Simulation summary

According to r²SCAN, Nd2NF3 [C2/m] has an energy separation between the two highest valence bands of 0.68 eV.

According to r²SCAN, Lu2OsAg [Fm-3m] has a volume per atom of 19.8 Å3/atom.

According to r²SCAN, the 193Ir Mössbauer spectrum of RhIrGaAl [P4mm] has an Ir Mössbauer shift δ (w.r.t. Ir metal) of -0.87 mm/s.

According to r²SCAN, ScMg3Ir8 [P3m1] has a volume-normalised absorption cross-section of a small spherical particle in water over 400–700 nm of 12 μm²/μm³ and a volume-normalised absorption cross-section of a small spherical particle in water over 700–1350 nm of 3.0 μm²/μm³.

At the r2SCAN + SOC level, ZnTaNbO6 [P-31c] shows a magnitude of the valence-band spin splitting of 0.00 meV, a valence-band spin-splitting coefficient α of 0.00 eV Å, a spin-splitting energy ΔE (CB) of 0.00 meV and a linear spin-splitting coefficient of the conduction band of 0.00 eV Å.

At the r²SCAN level, AgNbS4 [P1] shows a B0 of 27 GPa.

According to r²SCAN, MgAm2(BO3)2 [C2/m] has an electric field gradient (EFG) Vzz at magnesium nuclei of 1.14 ×10²¹ V/m², a Mg-site field-gradient asymmetry parameter of 0.51, an unsigned quadrupole coupling constant (QCC) of Mg of 5.49 MHz, a highest NQR transition frequency for Mg of 1.57 MHz, an electric field gradient (EFG) Vzz at boron nuclei of 2.59 ×10²¹ V/m² and a B-site field-gradient asymmetry parameter of 0.07.

According to r²SCAN, Ba2Mg3AlGe4 [P-4m2] has an unsigned quadrupole coupling constant (QCC) of Al of 0.467 MHz and a highest NQR transition frequency for Al of 0.140 MHz.

At the r²SCAN level, NdAlH6 [R-3m] shows a C11 of 148 GPa, a C12 of 29.7 GPa, a C13 of 18.7 GPa, a C33 of 252 GPa, a C44 of 35.5 GPa and a C14 of -2.3 GPa.

At the r²SCAN level, Ca5Co2N6 [C2/c] shows an electric field gradient (EFG) Vzz at cobalt nuclei of 4.91 ×10²¹ V/m², a Co-site field-gradient asymmetry parameter of 0.71, an unsigned quadrupole coupling constant (QCC) of Co of 49.9 MHz and a highest NQR transition frequency for Co of 10.1 MHz.

At the r2SCAN+rVV10 level, K3NpSb2Te6 [C2/m] shows a magnitude of ms(Np) with SOC of 3.70 μ_B.

At the r²SCAN level, AgZn2InS4 [I-42m] shows an electric field gradient (EFG) Vzz at indium nuclei of -5.31 ×10²¹ V/m², an In-site field-gradient asymmetry parameter of 0.00, an unsigned quadrupole coupling constant (QCC) of In of 99.1 MHz, a highest NQR transition frequency for In of 16.5 MHz, an electric field gradient (EFG) Vzz at sulfur nuclei of -5.49 ×10²¹ V/m² and a S-site field-gradient asymmetry parameter of 0.78.